r2SCAN run on amorphous In-Ga-Zn-O (In:Ga:Zn = 4:2:3), Zn atom (neighbours O at 1.89, 1.94, 2.03 and 2.12 Å; nearest metal Zn at 2.99 Å), no defects, quench #3 (remark: not checked against measurements; a learned potential made the glass) finished: initial-state Zn 1s core-level shift (CLS) from the mean Zn binding energy in the defect-free film = -0.06 eV
rev-vdW-DF2//r2SCAN+rVV10 run on monoclinic HfO2(001) (aminated, bridging NH2: 3.8 nm⁻², bridging OH: 3.8 nm⁻²), reaction NH2* + aniline → NHPh* + NH3, 1.06 nm² periodic slab model (remark: r2SCAN+rVV10 missed its lab check on barriers; the slab has a lower form) finished: activation barrier relative to the adsorbed state = 0.85 eV, apparent barrier (transition state vs. separated reactants) = 0.03 eV
HSE06 ΔSCF on r2SCAN+rVV10 geometries run on (101) surface of α-cristobalite SiO2 with a single-silanol density of 4.9 nm⁻², O atom (bonded to C and Hf; one of 4 alike) of intact adsorbed Hf(OEt)4, 0.61 nm⁻² coverage (remark: its lab check passed, but had no case like this; at best metastable, as a reacted form is lower) finished: binding energy E_b of the oxygen 1s level with respect to the vacuum level of the surface without adsorbates (calibrated to one measured line) = 536.54 eV, O 1s binding energy shift relative to the substrate peak = -1.41 eV
RPBE run on CsCl-type IrAl containing a Σ17 (530)[001] symmetric tilt boundary (remark: not checked against measurements) finished: work of separation per unit area = 2.60 J m⁻²
HSE06-D3(BJ)//r2SCAN+rVV10 run on adsorbate-free Si0.5Ge0.5(001)-(2×1) with its in-plane lattice constrained to that of Si (−2.0%), reaction Al (adatom) + Si (top layer) → Al (top layer) + Si (adatom) (an adatom's exchange into the top layer), 2.36 nm² simulation cell (remark: not checked against measurements; one random arrangement of the alloy) finished: forward activation energy = 1.30 eV, reverse reaction barrier measured from an intermediate = 0.77 eV
r2SCAN+rVV10 run on clean (0001) facet of Ru, reaction AlCl3 → AlCl2* + Cl*, 1.01 nm² periodic slab model finished: partial charge of the reacting Al atom at the transition state from Bader analysis = 2.24 e, partial charge of the reacting Cl atom at the transition state from Bader analysis = -0.64 e
rev-vdW-DF2 run on elementary step Si(CH3)3(OH)* + * → Si(CH3)3* + OH* on Mo(110) finished: d_TS(Si-O), breaking bond = 1.81 Å, imaginary frequency of the transition state (magnitude, rigid slab) = 110 cm-1, q_Bader(ads) at the TS = -0.29 e, ZPVE correction to the forward barrier height = -0.03 eV
ωB97M-V/SMD//B3LYP-D4 run on second intermediate in the aqueous cleavage of the In-O bond of In(OH)2(H2O)-OSi(OH)3 (a cluster model of a silicate of In) by HF, 3 further explicit waters, etchant at 1 mol/L, a path on which the metal first binds the new group; at this point: with the bond whole and a new group other than water on the metal finished: In–O(leaving group) Wiberg bond index = 0.22, IAO atomic charge at the In centre = 1.60 e, q_IAO(leaving O) = -0.89 e, Wiberg bond order (WBO) of the new indium–fluorine bond = 0.43
r2SCAN-D4//PBE0-D3(BJ) run on gas-phase reaction Ti(OMe)4(C2H4) → Ti(OMe)4 + C2H4 (remark: not checked against measurements; a ligand is only loosely held) finished: reaction enthalpy for bond cleavage at 298 K = 8.9 kJ mol⁻¹
optB88-vdW//PBE0-D3(BJ) run on gas-phase reaction Sc(Me-amd)Cp2 → ScHCp2 + CH3NC(CH3)NCH2, Me-amd: N,N'-dimethylacetamidinate (remark: not checked against measurements) finished: reaction enthalpy at 298 K = 322.2 kJ mol⁻¹
ωB97X-D3(BJ) run on gaseous WH2(HCOO)Cp finished: magnitude of the dipole moment = 1.80 D
HSE06 ΔSCF on r2SCAN+rVV10 geometries run on InGaZnO4 (amorphous, 6.9 surface OH per nm²), Si atom (in H3OSi; bonded to 2 H and O, and to O of the surface) of the adsorbed product of the step O-SiH3* + H2O → O-SiH2(OH)* + H2 (earlier: SiH3(NiPr2) binds at O-H and loses NiPr2 as HNiPr2), 0.86 nm⁻² coverage (remark: its lab check passed, but had no case like this; one small patch, and a learned potential made the glass; the surface is metastable, as it has a lower form; the product may have lower forms) finished: binding energy E_b of the silicon 2p3/2 level with respect to the vacuum level of the surface without adsorbates (calibrated to one measured line) = 106.31 eV
ωB97X-D3(BJ) run on gaseous HfCl3(OSiMe3)⁻, doublet, anion of: trichloro(trimethylsiloxo)hafnium finished: Hirshfeld spin population on the trimethylsiloxo ligand = 0.04
PBE0-D3(BJ)//ωB97X-D3(BJ) run on gas-phase ion-pair formation e⁻ + MoMe(CO) → MoMe⁻ + CO⁺ + e⁻ (remark: not checked against measurements) finished: 0 K thermochemical threshold energy = 14.69 eV
PBE0-D3(BJ)//ωB97X-D3(BJ) run on exchange reaction NbF5(g) + SiH2I2(g) → NbF4I(g) + SiH2FI(g) (remark: not checked against measurements) finished: enthalpy of reaction at 298 K = -7.3 kJ mol⁻¹
ωB97M-V/SMD//B3LYP-D4 run on the first transition state in the aqueous cleavage of the Si-Si bond of Si(OSiH3)2(SiH3)-SiH3 (a cluster model of silicon under its native oxide) by OH⁻, 3 further explicit waters, etchant at 1 mol/L, associative path; at this point: Si-O forms and H transfer finished: WBI of the Si–Si bond to the leaving group = 0.93, IAO atomic charge at the Si centre = 1.06 e, q_IAO(leaving Si) = 0.34 e, Wiberg bond order (WBO) of the forming silicon–oxygen bond = 0.09
binary-encounter-Bethe (BEB) theory on Hartree-Fock orbitals with an ωB97M-V threshold run on gaseous GaMe(NH2)2, name: diamido(methyl)gallium (remark: not checked against measurements) finished: ⟨σ_ion v⟩ for Maxwellian electrons at kT_e = 2 eV = 3.2e-16 m³/s, ⟨σ_ion v⟩ for Maxwellian electrons at kT_e = 3 eV = 2.4e-15 m³/s, ⟨σ_ion v⟩ for Maxwellian electrons at kT_e = 5 eV = 1.5e-14 m³/s, ⟨σ_ion v⟩ for Maxwellian electrons at kT_e = 10 eV = 7.5e-14 m³/s
rev-vdW-DF2 run on Al(C2H5)3Cl on the Al-terminated (100) surface of RuAl (remark: a pose with a barely broken bond is lower; some starts fell apart, so it may be short-lived) finished: net atoms-in-molecules (AIM) charge of the adsorbate = -0.99 e, work function change upon adsorption at one adsorbate per 1.07 nm² = 0.62 eV, maximum harmonic vibrational wavenumber of the adsorbate = 2995 cm-1
optB88-vdW//rev-vdW-DF2 run on reaction (Cp)* → cyclo[CCHCHCHCH]* + H* on Si-terminated tetragonal MoSi2(112) (remark: the same calculation in rev-vdW-DF2 missed its lab check; the surface itself rearranges) finished: energy barrier for the surface reaction from the adsorbed initial state = 1.52 eV
DD-PBE0 run on oxygen vacancy in amorphous In–Zn–O (In:Zn = 1:2), structure 6, 156 atoms per cell (remark: a learned potential made the glass; not checked against measurements) finished: +2/0 transition level depth below the conduction band edge, from the global-minimum site of each charge state = -0.03 eV
PBEsol on r2SCAN+rVV10 geometries run on Pca2_1 Hf0.5Zr0.5O2 (111) slab in vacuum (3 cation layers), polar axis: c, ordering: alternate Hf/Zr planes, surface substitution: O → 2 F, count on each face: 4 per 45 Å² cell (remark: not checked against measurements; it may have no barrier to the lower form; only metastable) finished: vacuum level on the side the polarization points toward minus that on the opposite side = 0.18 eV
transition-state theory on r2SCAN+rVV10 run on clean TiN(100), tricarbonyl(trimethylenemethane)ruthenium adsorbed on a full inhibitor layer of aniline (bound by aniline → C6H6N* + ½ H2; 4.5 per nm²), less one molecule per cell,, at a gas pressure of 10 Pa, in a 1.78 nm² simulation cell (remark: not checked against measurements; with estimated vibrations) finished: lg θ_eq for molecular adsorption at 250 °C, with no reactions considered = -10.9
HSE06 on r2SCAN+rVV10 geometries run on rock salt GaN with Mg on 8.33% of the cation sites and Zr on 8.33% of the cation sites, stress-free, one quasi-random Ga40Mg4Zr4N48 cell (remark: the same calculation in r2SCAN+rVV10 missed its lab check) finished: relative energy (wurtzite phase = 0) = 683.5 meV per formula unit
PBEsol run on Σ55 (756)[11-2] symmetric tilt grain boundary in fcc Ir (remark: not checked against measurements) finished: work of separation per unit area = 4.27 J m⁻²